First-principles data

formula; symmetry; system; method; remark; result
freestanding (0001)-oriented film of wurtzite AlN (P63mc, 2 cation layers thick); -; bare, faces named by its polarization as cut; one-shot HSE06 on r²SCAN+rVV10 orbitals and geometries; "not checked against measurements; the film left that phase as it relaxed, and what it became depends on the search"; "excess energy per surface area (mean of both faces, relative to the crystal) 1.335 J/m²; energy relative to the bulk wurtzite (P63mc) phase 694.2 meV per cation"
initially bare Ag(111), after adsorbing 10.4 Cl per nm²; -; reaction HCl(g) → Cl(surface) + 1/2 H2(g), 0.86 nm² cell; rev-vdW-DF2//r²SCAN+rVV10; "r2SCAN+rVV10 missed its lab check; a rebuilt layer, which a real surface needn't reach"; mean reaction energy (from zero up to this coverage) -0.44 eV
gas-phase dissociative ionization e⁻ + SiMe3(NHMe) → SiMe3⁺ + NHMe + 2 e⁻; -; -; ωB97M-V//ωB97X-D3(BJ); not checked against measurements; thermochemical threshold energy at 0 K 10.46 eV
Si(nPr)(OMe)3 adsorbed on dried amorphous SiO2, with strained, exposed Si and 1.4 free OH per nm²; -; coverage 0.69 per nm², intact; r²SCAN+rVV10; "this method missed its lab check; one small patch, and a learned potential made the glass; the surface is metastable, as it has a lower form"; adsorption energy (negative if bound) -2.10 eV
hydroxylated monoclinic HfO2(-111), with 2.3 terminal OH and 2.3 bridging OH per nm²; -; "C atom (in C10H24MoN3; bonded to N and 3 C; C-N 1.49 Å, C-C 1.53 to 1.54 Å) of the adsorbed product of the step O-H* + Mo(NtBu)2(NMe2)2 → O-Mo(NtBu)2(NMe2)* + HNMe2, coverage 0.76 per nm²"; r²SCAN ΔSCF on r²SCAN+rVV10 geometries; "its lab check passed, but had no case like this; the product may have lower forms"; core-level C 1s binding energy (from the vacuum level of the adsorbate-free surface, calibrated to one measured line) 290.65 eV
CH₃NC(CH₃)(O)NCH₃* → CH₃NC(CH₃)O* + CH₃N* on Ru(0001); -; -; rev-vdW-DF2; this method missed its lab check; activation barrier from the adsorbed reactant 0.29 eV
Si2N2O; Cmc21; B on Si's site next to interstitial H, charge 0, atom: N with 1 B at 1.49 Å and 2 Si at 1.74 to 1.75 Å, 1.5 Å from the defect; r²SCAN; -; "Bader charge of N (ground state) -2.27 e; change in the Bader charge of N (from the perfect crystal) 0.04 e"
Al₃YN₄; #8; W at the Al position (W(Al)), an ordered alloy, on the 2a site with 4 N neighbours at a mean 1.96 Å; DD-RSH-CAM; "spin-orbit coupling matters here, and is left out; less sure for a partly filled d or f shell"; "transition level above valence band (+3/+2) 2.31 eV; transition level below conduction band (+3/+2) 1.96 eV"
bare Si(100), with buckled dimers (p(2×2)); -; "I atom (in I3Ti; bonded to Ti) of reacted TiI4 (split into I3Ti (on Si) and I (on Si)), coverage 0.85 per nm²"; PBEsol ΔSCF on r²SCAN+rVV10 geometries; "not checked against measurements; other products may be lower; less sure, as electrons probably drifted into a level that the hole pulls down"; core-level I 3d5/2 binding-energy shift (relative to I bonded to Ti in gaseous titanium tetraiodide) -1.59 eV
clean m-ZrO₂(-111); -; "top Zr atom (originally bonded to 6 O) carrying 2 acnac (the surface has 2 H on its O atoms; acnac = 4-iminopent-2-en-2-olate), 1.33 nm² cell"; r²SCAN+rVV10; "a state may be metastable; crowded by its periodic images"; "Bader charge of the Zr atom 2.70 e; total Bader charge of the ligands -1.39 e; outward displacement of the Zr atom 0.20 Å; length of the Zr atom's shortest bond to the surface 2.07 Å; number of the Zr atom's remaining bonds to the surface 6"
aqueous cleavage of the Si-Si bond of Si(OH)-Si under the dimer of a nine-atom cage cut from Si(100) and capped with H (a cluster model of silicon) by water; -; 3 further explicit waters, in pure water, direct path with no adduct; LC-ωPBE-D3(BJ)/SMD//B3LYP-D4; this method missed its lab check; "Gibbs energy barrier at 25 °C (largest rise from the reactants or any minimum reached first) 106.1 kJ/mol; log10 of the Eyring rate per bond in s⁻¹ (25 °C, in pure water) -5.8"
amorphous Si₃N₄ surface with 4.3 NH₂ nm⁻² and 4.3 NH nm⁻²; -; "reaction Ru(PhEt)(Et-chd) → Ru(PhEt)* + Et-chd (Ru(PhEt)(Et-chd) = (1-ethyl-1,4-cyclohexadiene)(ethylbenzene)ruthenium) at a full inhibitor layer of acetic acid (bound by AcOH + NH2* → C2H3O2* + NH3; 4.3 per nm²), less one molecule per cell,, 1.16 nm² cell, gas at 10 Pa"; transition-state theory on r²SCAN+rVV10; "not checked against measurements; from a constrained structure, not a true saddle; its edge-sharing tetrahedra may be unusually reactive; one patch of a glass that a learned potential made; the slab has a lower form; with estimated vibrations"; log10 of the reaction probability per collision (250 °C) -17.9
the reaction WO(CH3)F3* + H* → WOF3* + CH4* on W(110); -; -; optB88-vdW//rev-vdW-DF2; this method puts whole depositions too far uphill; reaction energy (each species adsorbed separately) -0.33 eV
a shorted capacitor of polar (Pca21) HfO2 (111) between Si-ended CoSi2(111) electrodes; -; 6 cation planes thick, fluorite-type CoSi2 strained to fit the film, abrupt single-domain model, polarization counted from cubic fluorite, planes counted from the interface that the polarization points away from; r²SCAN+rVV10; "not checked against measurements; the electrode is strained by up to 5.3%"; "density of states at the Fermi level in cation plane 1 0.025 per eV per cation; density of states at the Fermi level in cation plane 2 0.0012 per eV per cation; density of states at the Fermi level in cation plane 3 6.5e-05 per eV per cation; density of states at the Fermi level in cation plane 4 6.2e-05 per eV per cation; density of states at the Fermi level in cation plane 5 0.0019 per eV per cation; density of states at the Fermi level in cation plane 6 0.031 per eV per cation"
the aqueous cleavage of the Si-O bond of Si(CH3)3-OSiH3 (a cluster model of a low-k organosilicate) by water; -; 3 further explicit waters, in pure water, direct path with no adduct; DLPNO-CCSD(T)/CBS//B3LYP-D4 plus ωB97M-V/SMD solvation; this method missed its lab check; "Gibbs energy of the reactant complex relative to the separated reactants (25 °C) 24.3 kJ/mol; Gibbs energy of the transition state relative to the separated reactants (Si-O forms, Si-O breaks and 4 H transfers, 25 °C) 163.6 kJ/mol; Gibbs energy of the product complex relative to the separated reactants (25 °C) 35.5 kJ/mol"
aqueous-phase H₂O₂ oxidation of the Ge-H bond in the Ge(GeH₃)₂F-H cluster model of Ge; -; 3 further explicit waters, etchant at 1 mol/L, multistep oxidation; ωB97M-V/C-PCM//B3LYP-D4; "this method missed its lab check; probably too high, as this functional overestimates saddles with a long O-O bond"; Gibbs energy of the second transition state relative to the separated reactants (H-O forms, Ge-H breaks and O-O breaks, 25 °C) 153.2 kJ/mol